First-principles data

| Crystal | Space group | Method | Remark | Heat of formation [eV/atom] |
|---|---|---|---|---|
| Mg2TaIn | P4/mmm | PBEsol | - | 0.17 |
| TiCoGe2Si2 | R3m | r2SCAN | - | -0.24 |
| InAl3N3As | R3m | SCAN+rVV10 | - | -0.71 |
| La2Pd2GaAs | P-6m2 | vdW-DF3-opt2 | doubtful: it includes the strain energy of another functional's geometry | -1.01 |